DFT results

## Cs2K2AuCl3 [P4/mmm]
r2SCAN+SOC results
atomic volume: 39 Å³/atom

## GaInCu2S4 [I-4], uniaxially strained by +1.5% along [110]
HSE06 results
atomic volume: 20 Å³/atom

## HgZn2Se2Te [Cm]
PET-MAD-S 1.6 (machine-learned potential) results
atomic volume: 27 Å³/atom

## SnMnNa2S4 [I-4], ε_biax = +1% in the (001) plane
PBEsol results
remark: doubtful: it relaxed to a cell whose proportions differ from the given one's by over 8%
atomic volume: 25 Å³/atom

## InY3O [Pm-3m]
PBEsol results
lowest optical-branch frequency at the BZ center (negative for an imaginary mode): 114.6 cm⁻¹

## SnPbAg2Cl6 [R3]
PBE0 results
bulk modulus B_0: 15 GPa

## MgZn7SSe7 [P3m1]
WC results
remark: doubtful: it includes the strain energy of another functional's geometry
ΔH_f: -0.7 eV/atom

## In6AgPt [P-6m2]
HSE06 results
ΔH_f: 0.0 eV/atom

## LaPdMnGe2 [I-4m2]
GAM results
atomic volume: 20 Å³/atom

## PCl3 [P6_3], under 1 GPa pressure
LDA results
atomic volume: 24 Å³/atom

## Ga9NAs8 [P31m], ε_biax = +2.4% in the (10-10) plane
PBEsol results
strain-induced change in total energy: 11.53 meV per atom
mean in-plane stress σ_∥ (positive = tensile): 3.583 GPa

## YPt2Cu3 [Imm2]
r²SCAN results
e-ph coupling constant: 0.183
mean free path l_e of conduction electrons at room temperature: 14.37 nm